Computed values

[r2SCAN+rVV10] H-terminated Si(111) with one H per top-layer Si atom, etch step (*Si)3SiF + HF(g) + NH3(g) → (*Si)2SiF2 + *SiH + NH3(g) (HF breaking the Si-Si back bond, with NH3 as the proton's relay), A = 1.15 nm² per surface cell: zero-point vibrational energy correction to the coadsorption energy of both reactants before reaction = 0.16 eV, ZPE correction to the reaction energy (separated reactants → separated products) = 0.03 eV
[r2SCAN+rVV10] low-cristobalite SiO2(101) carrying 4.9 single silanol (≡Si–OH) sites per nm², etch step (*O)3GeF + HF(g) + H2O(g) → (*O)2GeF2 + *OH + H2O(g) (HF breaking the Ge-O back bond, with H2O as the proton's relay; Ge in place of the reacting Si atom), 1.63 nm² slab model: E_coads(with ZPE) − E_coads(without ZPE) for both molecules before reaction = 0.19 eV
[r2SCAN+rVV10] H-terminated Ge(110) with one H per top-layer Ge atom, etch step (*Ge)GeF3 + HF(g) + NH3(g) → *GeH + GeF4(g) + NH3(g) (HF breaking the last Ge-Ge back bond, with NH3 as the proton's relay; once the site has reacted with 2 HF), A = 1.36 nm² per surface cell: zero-point vibrational energy correction to the coadsorption energy of both reactants before reaction = 0.15 eV, ZPE correction to the reaction energy (separated reactants → separated products) = 0.00 eV
[r2SCAN+rVV10] amorphous Si3N4 surface with 4.3 F/nm² and 4.3 NH/nm², etch step (*N)2SiF2 + HF(g) + HF(g) → (*N)SiF3 + *NH + HF(g) (HF breaking the Si-N back bond, with a second HF as the proton's relay; once the site has reacted with 1 HF), 1.16 nm² slab cell, reaction at the Si with starting bonds of 1.58 and 1.58 Å to F and 1.72 and 1.74 Å to N, of which the 1.72 Å one is cleaved (remark: one patch of a glass that a learned potential made; one site of one small amorphous model; the surface is metastable, as it has a lower form): E_coads(with ZPE) − E_coads(without ZPE) for both molecules before reaction = 0.15 eV
[r2SCAN+rVV10] fluorinated bixbyite In2O3(111) at a bridging F coverage of 3.4 nm⁻², etch step *InF + *O + HF(g) + H2O(g) → *InF-F + *O-H + H2O(g) (HF splitting its H-F bond over InF and O, with H2O as the proton's relay), at a site with one In that starts bonded to O at 2.15, O at 2.16, O at 2.20, O at 2.25, O at 2.27 and F at 2.28 Å, 1.78 nm² cell: E_coads(with ZPE) − E_coads(without ZPE) for both molecules before reaction = 0.18 eV
[r2SCAN+rVV10] fluorinated monoclinic HfO2(001), with 7.6 bridging F per nm², etch step *HfF2 + *O + HF(g) + HF(g) → *HfF2-F + *O-H + HF(g) (HF splitting its H-F bond over HfF2 and O, with a second HF as the proton's relay), A = 1.06 nm² per surface cell (remark: the surface is metastable, as it has a lower form): zero-point vibrational energy correction to the coadsorption energy of both reactants before reaction = 0.17 eV, ZPE correction to the reaction energy (separated reactants → separated products) = 0.10 eV